Computed values

crystal  space group  theory  density of states within about 0.2 eV of the Fermi level [states/eV per atom]  mean Fermi velocity [10⁵ m/s]
NbW3  P2/m  LDA  0.389  7.907